When an O atom (neighbours Ga at 1.83 Å (which has 4 O), Ga at 1.88 Å (4 O), Zn at 2.07 Å (5 O); 3.77 Å from the defect) at an O vacancy (charge 0; the missing O was bonded to 1 In, 2 Ga and 1 Zn; nearest metals Zn at 1.5 Å, Ga at 1.7 Å, Ga at 2.3 Å, In at 2.4 Å and Ga at 3.7 Å) in amorphous InGaZnO4 of low density (5.53 g/cm³) (1 eV broadening, energy scale calibrated to ZnO's measured peak) is calculated with r2SCAN with half a core hole (remark: not checked against measurements; a learned potential made the glass), the X-ray absorption cross-section σ at O K-edge peak 1 of 2 is 1.49 Mb and the oxygen K-edge photoabsorption cross section at peak 2 of 2 is 0.95 Mb.
When the (100) surface of non-polar orthorhombic (Pbcn) Hf0.5Zr0.5O2 (with water at a chemical potential of -1.5 eV from a free molecule's energy at 0 K, lowest termination found) is calculated with r2SCAN+rVV10 (remark: not checked against measurements), the water coverage is 6.7 H2O per nm².
When one HCl molecule in amorphous phase of SiO2 (at one cell's bottleneck, in a ring of 9 Si and 9 O atoms, centred 2.51 Å from the nearest atom of the undisturbed glass, closest contact H to O 1.70 Å) is calculated with PBE0-D3(BJ) on r2SCAN+rVV10 geometries (remark: not checked against measurements; a learned potential made the glass), the activation energy for permeation, from the gas phase to the top of the easiest path through the glass is 0.13 eV and the migration barrier from the lowest-energy site to the highest saddle point on the most favorable path through the glass is 0.55 eV.
We ran RPBE ΔSCF on r2SCAN+rVV10 geometries on an N atom (in C2H6N; bonded to 2 C, and to 2 Mo of the surface) of the adsorbed product of the step Hf(NMe2)4 → Hf(NMe2)3* + NMe2* on Mo(110) (clean surface) (coverage 0.89 per nm²) (remark: not checked against measurements; the product may have lower forms) and found that its N 1s CLS (reference: N bonded to 2 C and Hf in gaseous Hf(NMe2)4, adsorbate-free surface WF added) is 0.06 eV.
We ran r2SCAN+rVV10 on the reaction N-H* + HfCp(NMe2)3 → N-Hf(C5H5)(NMe2)2* + HNMe2 (HfCp(NMe2)3 = (cyclopentadienyl)tris(dimethylamido)hafnium) at a full inhibitor layer of hexafluoroacetylacetone (enol) (bound by Hhfac + NH2* → C5HO2F6* + NH3; 1.7 per nm²), less one molecule per cell, on amorphous Si3N4 with 4.3×10¹⁴ cm⁻² NH2 and 4.3×10¹⁴ cm⁻² NH (1.16 nm² cell) (remark: one patch of a glass that a learned potential made; the slab has a lower form) and found that its transition-state Bader charge of the reacting H atom is 0.47 e and its transition-state Bader charge of the reacting Hf atom is 2.38 e.
When HF + GeH(OH)(GeH3)2 → GeH4 + GeHF(OH)(GeH3) (in water) (undissociated molecules at 1 mol/L in pure water, no explicit solvent) is calculated with ωB97M-V/SMD//B3LYP-D4 (remark: checked against only a few measurements; the continuum hydrates HF too weakly), the Gibbs free energy of reaction at 25 °C is -50.6 kJ mol⁻¹ and the electronic energy of reaction is -41.5 kJ mol⁻¹.
We ran rev-vdW-DF2 on the reaction Co(tmeda)Cl2(g) + 3/2 Si2H6(g) → CoSi2(s) + tmeda(g) + SiCl2(g) + 9/2 H2(g) (tmeda: tetramethylethylenediamine) (remark: this method missed its lab check, putting depositions too far uphill) and found that its electronic energy of reaction is -1.56 eV, its free energy of reaction, ΔGr, at 200 °C and a partial pressure of 1 bar for each gas is -3.97 eV, its free energy of reaction, ΔGr, at 300 °C and a partial pressure of 1 bar for each gas is -4.40 eV and its free energy of reaction, ΔGr, at 400 °C and a partial pressure of 1 bar for each gas is -4.85 eV.
We ran r2SCAN on r2SCAN+rVV10 geometries on a C atom (in C5MoO5; bonded to O and Mo; one of 3 alike) of the adsorbed product of the step Mo(CO)6 → Mo(CO)5* + CO* on W(110) (clean surface) (coverage 0.88 per nm²) (remark: the product may have lower forms) and found that its Bader atomic charge q(C) in the electronic ground state is 0.90 e, its Bader charge of C with the core hole (hole charge included) is 0.27 e, its number of electrons gained by the adsorbate on core-hole formation from Bader analysis, which overestimates the charge transfer is 0.96 and its initial-state C 1s CLS range over like atoms (max − min) is 0.07 eV.
When wurtzite AlN co-doped with Ca (8.33% of cation sites) and Zr (8.33% of cation sites) ((0001) film at +1% biaxial strain, one quasi-random Al40Ca4Zr4N48 cell) is calculated with r2SCAN+rVV10, the average Born dynamical charge of Al transverse to the c axis is 2.58 e, the mean Z*∥(Al), parallel to c is 2.73 e, the average Born dynamical charge of Ca transverse to the c axis is 2.14 e, the mean Z*∥(Ca), parallel to c is 2.34 e, the average Born dynamical charge of Zr transverse to the c axis is 3.82 e and the mean Z*∥(Zr), parallel to c is 4.26 e.
We ran PBEsol ΔSCF on r2SCAN+rVV10 geometries on an S atom (in F3S; bonded to 3 F, and to Ru of the surface) of reacted SF4 (split into F3S (on Ru) and F (on Ru)) on (2×2)-O/Ru(0001) (0.25 ML, hcp hollow) (coverage 0.99 per nm²) (remark: not checked against measurements; other products may be lower) and found that its S 2p3/2 BE shift from S with 4 bonded F neighbors in SF4 vapor (WF of the adsorbate-free surface added) is -4.77 eV.
We ran PBE0-D3(BJ)//ωB97X-D3(BJ) on dissociative electron attachment to gas-phase SbH2Br yielding H⁻ and SbHBr (remark: not checked against measurements) and found that its thermochemical reaction threshold ΔE(0 K) is 2.01 eV.
When Pt2Al in Pnma, #62 (r2SCAN structure, axes b < a < c) is calculated with PBEsol, the ⟨vF⟩ is 5.30 ×10⁵ m/s.